DFT results

According to PET-OMat-S (machine-learned potential), the (110) face of InScSe$_3$Zn (Cmcm) (thickness t = 3.7 Å) has a specific surface energy of 0.44 J/m^2.
According to HISS, the (001) surface of Ag2In (Pnma) (13.2 Å film) (remark: doubtful: it includes the strain energy of another functional's geometry) has a specific surface energy of 0.89 J/m^2.
At the SevenNet-0 (machine-learned potential) level, the (100) surface of VPd2 (Immm) (12.1 Å film) shows a specific surface energy of 1.73 J/m^2.
At the r2SCAN meta-GGA level, the (100) surface of MgB2S4 (I4/m) (13.5 Å film) shows a specific surface energy of 0.35 J/m^2.
At the r2SCAN+rVV10 level, the (110) face of MoN$_3$Y (P2$_1$/m) (thickness t = 8.9 Å) shows a specific surface energy of 1.09 J/m^2.
At the r2SCAN meta-GGA level, the (11$\bar{2}$0) face of NiO$_6$PtSr$_2$ (R$\bar{3}$) (thickness t = 11.1 Å) shows a specific surface energy of 1.19 J/m^2.
According to SevenNet-l3i5 (machine-learned potential), the (010) face of Ir$_5$Mn (Cmmm) (thickness t = 22.7 Å) has a specific surface energy of 2.43 J/m^2.
According to PET-MAD-S 1.6 (machine-learned potential), the (11$\bar{2}$0) face of ordered Hf$_{1.5}$Zr$_{0.5}$CSn (P3m1) (thickness t = 8.3 Å) has a specific surface energy of 2.17 J/m^2.
According to SevenNet-0 (machine-learned potential), the (11$\bar{2}$0) face of CoNi$_2$Pd (P$\bar{6}$m2) (thickness t = 5.1 Å) has a specific surface energy of 1.82 J/m^2.
According to r2SCAN meta-GGA, the (100) surface of Ga2Al3O8 (C2/m) (4.5 Å film) has a specific surface energy of 1.25 J/m^2.
According to DFT (PBEsol), the (10-10) surface of AuCrTe2 (R-3m) (3.4 Å film) has a specific surface energy of 0.57 J/m^2.
At the MACE-MPA-0 (machine-learned potential) level, the (11$\bar{2}$0) face of MgPd$_4$Sn$_2$Sr (R$\bar{3}$m) (thickness t = 4.5 Å) shows a specific surface energy of 0.78 J/m^2.
At the r2SCAN+D3(BJ)-ATM level, the (100) surface of Sr2ZnWO6 (I4/m) (5.5 Å film) shows a specific surface energy of 1.15 J/m^2.
At the HSE06 hybrid DFT level, the (11$\bar{2}$0) face of C$_2$Nb$_2$Ta (R$\bar{3}$m) (thickness t = 6.3 Å) (remark: doubtful: it includes the strain energy of another functional's geometry) shows a specific surface energy of 3.52 J/m^2.
According to HSE06 hybrid DFT, the (101) face of BaO$_2$Y$_2$ (I4/mmm) (thickness t = 7.7 Å) (remark: doubtful: it includes the strain energy of another functional's geometry) has a specific surface energy of 0.66 J/m^2.
According to HSE06 hybrid DFT, the (100) face of CuTiZr (P4/nmm) (thickness t = 6.1 Å) (remark: doubtful: it includes the strain energy of another functional's geometry) has a specific surface energy of 2.08 J/m^2.
At the DFT (PBEsol) level, the (110) face of In$_2$Se (indium(I) selenide) (C2/m) (thickness t = 7.8 Å) shows a specific surface energy of 0.32 J/m^2.
According to r2SCAN meta-GGA, the (100) face of Cu$_5$Ru (C2/m) (thickness t = 11.5 Å) has a specific surface energy of 1.80 J/m^2.
According to HSE06 hybrid DFT, the (110) face of ordered Mg$_{0.5}$Cd$_{0.5}$S$_{0.5}$Se$_{0.5}$ (P4/mmm) (thickness t = 13.6 Å) has a specific surface energy of 0.23 J/m^2.
At the DFT-LDA level, the (110) face of GaMnRuTa (F$\bar{4}$3m) (thickness t = 6.4 Å) (remark: doubtful: it includes the strain energy of another functional's geometry) shows a specific surface energy of 2.65 J/m^2.
At the r2SCAN meta-GGA level, the (100) face of AlBaSnZn$_2$ (I4mm) (thickness t = 6.9 Å) shows a specific surface energy of 0.80 J/m^2.
According to HISS, the (100) face of SrTe$_3$ (P$\bar{4}$2$_1$m) (thickness t = 3.9 Å) (remark: doubtful: it includes the strain energy of another functional's geometry) has a specific surface energy of 0.28 J/m^2.
At the HSE06 hybrid DFT level, the (100) face of C$_4$Ti$_3$W (I4/mmm) (thickness t = 10.7 Å) (remark: doubtful: it includes the strain energy of another functional's geometry) shows a specific surface energy of 1.67 J/m^2.
According to vdW-DF3-opt2, the (001) face of Mg$_3$N$_3$W (Cmcm) (thickness t = 6.6 Å) (remark: doubtful: it includes the strain energy of another functional's geometry) has a specific surface energy of 1.19 J/m^2.
According to DFT (PBEsol), the (110) face of AsBaPt$_2$ (I$\bar{4}$2d) (thickness t = 5.5 Å) has a specific surface energy of 0.94 J/m^2.
According to HISS, the (010) face of O$_4$TiV (P2$_1$/m) (thickness t = 5.5 Å) (remark: doubtful: it includes the strain energy of another functional's geometry) has a specific surface energy of 0.43 J/m^2.
According to HSE06 hybrid DFT, the (11$\bar{2}$0) face of Al$_2$As$_5$BIn$_2$ (R3m) (thickness t = 8.0 Å) (remark: doubtful: it includes the strain energy of another functional's geometry) has a specific surface energy of 0.40 J/m^2.
At the MACE-MPA-0 (machine-learned potential) level, the (010) face of ordered Hf$_{0.5}$Zr$_{0.25}$Ti$_{0.25}$N (C2/m) (thickness t = 6.3 Å) shows a specific surface energy of 2.44 J/m^2.
At the DFT (PBEsol) level, the (010) face of Cu$_2$HfS$_3$ (P2$_1$/m) (thickness t = 5.5 Å) shows a specific surface energy of 0.76 J/m^2.
At the r2SCAN meta-GGA level, the (110) face of AgIn$_4$La$_5$ (P4/mmm) (thickness t = 10.4 Å) shows a specific surface energy of 0.76 J/m^2.
At the PET-OMat-S (machine-learned potential) level, the (11-20) surface of MgYPt4Al2 (R-3m) (6.4 Å film) shows a specific surface energy of 1.25 J/m^2.
According to rev-vdW-DF2, the (100) surface plane of SrAg2GeSi (I4mm, No. 107) (6.6 Å thin film) (remark: doubtful: it includes the strain energy of another functional's geometry) has a specific surface energy of 1.08 J/m^2.